Computed values

Compound, Space group, Case, Functional, E_form [eV per atom]
BaYZrPdAu, #59, -, r2SCAN, -0.64
gallium ruthenium niobium oxide GaRuNbO6, #14, non-spin-polarized, r2SCAN, -1.99
cesium manganese iridium hydride CsMnIrH6, #19, -, r2SCAN, -0.29
aluminum titanium nitride AlTiN, #160, -, r2SCAN, -1.23
HfTi8PbSi2C6, R3m, -, r2SCAN, -0.87
iridium silicide Ir2Si3, #62, -, r2SCAN, -0.62
NiIn2Sb3, P2, -, r²SCAN+rVV10, -0.18
silver gallium tin oxide Ag3GaSnO5, #2, -, r²SCAN+rVV10, -1.19
Cr3GeC, Cmcm, -, r2SCAN, -0.04
vanadium cobalt nickel silicide V3CoNi2Si3, #62, -, r2SCAN, -0.59
CuZnCoFeS4, #113, -, r²SCAN+rVV10, -0.60
yttrium scandium nitride YSc4N5, #12, -, r2SCAN, -2.09